With hybrid DFT (HSE06), we obtain for an undercoordinated Si atom with three O neighbours near the interface in model 2 of SiO₂ on Si(001) (2.6 Å into the amorphous SiO2 from interface 1, total charge 0, reaction: Si-H + HCl → Si-Cl + H2) (remark: one path at one site in one model; not checked against measurements) a barrier for the forward reaction of 1.99 eV, a reverse reaction barrier of 2.35 eV and an energy of reaction (final minus initial state) of -0.35 eV. Calculations on N-precovered Ru(0001) (5.9 N per nm²) with adsorbed HF (supercell area of 1.02 nm²) with RPBE//rev-vdW-DF2 (remark: the same calculation in rev-vdW-DF2 missed its lab check on clean surfaces) yield an Ead (negative = bound) of -0.03 eV and a change in adsorbate binding energy from the clean surface (positive = weakened, negative = strengthened) of -0.07 eV. With DD-RSH-CAM, we obtain for the point defect Ce_Si in zinc-blende GeSi a shortest Ce–Ge bond length, q = +1 of 2.77 Å, a distance of the Ce atom from the lattice site, charge +1 of 1.18 Å, a shortest Ce–Ge bond length, q = -1 of 2.79 Å and a distance of the Ce atom from the lattice site, charge -1 of 1.16 Å. With r²SCAN+rVV10, we obtain for MoO2Cl2 adsorbed on a full inhibitor layer of trimethoxy(propyl)silane (bound by Si(nPr)(OMe)3 → SiC5H13O2* + CH3O*; 1.3 per nm²) on bare C54-TiSi2(001) (1.57 nm² cell) (remark: not checked against measurements; includes a rearrangement of the surface; the slab has a lower form) an adsorption energy of the intact molecule, negative when bound of -4.86 eV.